DFT results

SiHCl3* → SiHCl2* + Cl* step on Si-terminated TaSi2(10-12) at a CH3O precoverage of 7.9 nm⁻², 1.53 nm² cell; harmonic transition-state theory on r2SCAN+rVV10//rev-vdW-DF2 (remark: the same calculation in rev-vdW-DF2 missed its lab check on clean surfaces' barriers; the layer has a lower arrangement that the search missed; the surface itself rearranges; counts from the reactant's rearranged layer; the top may be too high, as its layer is in a higher form than the reactant's; the search may have missed a lower arrangement of the layer; may include a further rebuilding of the surface; the barrier may be too low, as DFT didn't follow the whole path); log10 of the unblocked reaction probability per gas-surface encounter at 300 °C (no blocking by the layer): -7.8
N2H4* → 2 NH2* on (CH3)3CN-precovered Mo(321) (3.0 (CH3)3CN/nm²), 1.67 nm² cell; harmonic transition-state theory on rev-vdW-DF2 (remark: this method missed its lab check on clean surfaces' barriers; the layer has a lower arrangement that the search missed; the layer rearranges into a higher form than its reference, and a lower one may exist; the search may have missed a lower arrangement of the layer; any barrier to entering the layer is left out); log10 of the unblocked reaction probability per gas-surface encounter at 300 °C (no blocking by the layer): 0.0
the reaction RuH2(PF3)4* → RuH(PF3)4* + H* on Al-terminated RuAl(100) precovered with 2.5 CH3 per nm², 1.61 nm² cell; harmonic transition-state theory on r2SCAN+rVV10//rev-vdW-DF2 (remark: the same calculation in rev-vdW-DF2 missed its lab check on clean surfaces' barriers; any barrier to entering the layer is left out; only an estimate, as no saddle converged; may be too fast, as any rise to the separated fragments isn't counted); log10 of the unblocked reaction probability per gas-surface encounter at 300 °C (no blocking by the layer): -0.5
reaction Ti(N(CH3)2)2Cl2* → Ti(N(CH3)2)Cl2* + N(CH3)2* on Al-terminated Al3Ti(110) precovered with 7.1 CH3 per nm², 1.4 nm² cell; harmonic transition-state theory on rev-vdW-DF2 (remark: this method missed its lab check on clean surfaces' barriers; the layer has a lower arrangement that the search missed; the layer rearranges into a higher form than its reference, and a lower one may exist; the search may have missed a lower arrangement of the layer; the layer is metastable; only an estimate, as no saddle converged; may be too fast, as any rise to the separated fragments isn't counted); log10 of the unblocked reaction probability per gas-surface encounter at 300 °C (no blocking by the layer): -31.5
RuO4* dissociation to RuO3* + O* on H/Ru(10-15) with 14.8 H atoms/nm², 1.35 nm² cell; harmonic transition-state theory on r2SCAN+rVV10//rev-vdW-DF2 (remark: the same calculation in rev-vdW-DF2 missed its lab check on clean surfaces' barriers; the layer has a lower arrangement that the search missed; may be too fast, as any rise to the separated fragments isn't counted; further bonds break past the saddle); log10 of the unblocked reaction probability per gas-surface encounter at 300 °C (no blocking by the layer): 0.0
the reaction SiHCl3* → SiCl3* + H* on Si-terminated C54-TiSi2(111) precovered with 1.7 C6H6 per nm², 1.82 nm² cell; harmonic transition-state theory on RPBE//rev-vdW-DF2 (remark: any barrier to entering the layer is left out; no saddle, as the path falls straight to the products; may be too fast, as any rise to the separated fragments isn't counted); log10 of the unblocked reaction probability per gas-surface encounter at 300 °C (no blocking by the layer): -7.5
the reaction WOCl4* → WCl4* + O* on Si-terminated tetragonal WSi2(112) precovered with 3.2 N(CH3)2 per nm², 1.24 nm² cell; harmonic transition-state theory on rev-vdW-DF2 (remark: this method missed its lab check on clean surfaces' barriers; the barrier may be far too high, as the path may not begin at the reactant's lowest pose; the surface itself rearranges; the path may rise further; any barrier to entering the layer is left out; only an estimate, as no saddle converged; may be too fast, as any rise to the separated fragments isn't counted); log10 of the unblocked reaction probability per gas-surface encounter at 300 °C (no blocking by the layer): -0.2
the reaction HCOOH* → HCOO* + H* on Ir(111) precovered with 1.9 hfac per nm², 1.61 nm² cell, hfac: hexafluoroacetylacetonate; harmonic transition-state theory on RPBE//rev-vdW-DF2 (remark: any barrier to entering the layer is left out); log10 of the unblocked reaction probability per gas-surface encounter at 300 °C (no blocking by the layer): -8.9
the reaction chd* → cyclo[CH2CHCHCHCHCH]* + H* on Rh(111) precovered with 1.9 (EtCp) per nm², 1.57 nm² cell, chd: 1,3-cyclohexadiene; harmonic transition-state theory on rev-vdW-DF2 (remark: this method missed its lab check on clean surfaces' barriers; any barrier to entering the layer is left out; may be too fast, as any rise to the separated fragments isn't counted); log10 of the unblocked reaction probability per gas-surface encounter at 300 °C (no blocking by the layer): 0.0
reaction Al(CH3CH(CH2)CH3)3* → Al(CH3CH(CH2)CH3)2* + CH3CH(CH2)CH3* on Al-terminated θ-CuAl2(001) precovered with 2.7 (Cp) per nm², 1.83 nm² cell; harmonic transition-state theory on RPBE//rev-vdW-DF2 (remark: the barrier may be too high, as the path starts above the reactants' lowest state; a lower path, on which other bonds change too, may exist; may be too fast, as any rise to the separated fragments isn't counted); log10 of the unblocked reaction probability per gas-surface encounter at 300 °C (no blocking by the layer): -31.9
the reaction SiH3CH3* → SiH2CH3* + H* on Si-terminated tetragonal MoSi2(112) precovered with 16.9 Si per nm², 1.24 nm² cell; harmonic transition-state theory on rev-vdW-DF2 (remark: this method missed its lab check on clean surfaces' barriers; the layer has a lower arrangement that the search missed; the surface itself rearranges; counts from the reactant's rearranged layer); log10 of the reactive sticking probability at 300 °C: -2.7
reaction Co(acac)3* → Co(CH3C(O)CHC(CH2)O)(acac)2* + H* on Si-terminated CoSi2(111) precovered with 6.1 H per nm², 1.49 nm² cell, acac: acetylacetonate; harmonic transition-state theory on r2SCAN+rVV10//rev-vdW-DF2 (remark: the same calculation in rev-vdW-DF2 missed its lab check on clean surfaces' barriers; any barrier to entering the layer is left out; may be too fast, as any rise to the separated fragments isn't counted); log10 of the unblocked reaction probability per gas-surface encounter at 300 °C (no blocking by the layer): -4.6